First-principles data

crystal & space group & method & states at the Fermi level [per eV per atom] \\
\hline
NbW3Fe8 & P3m1 & DFT-r2SCAN & 0.56 \\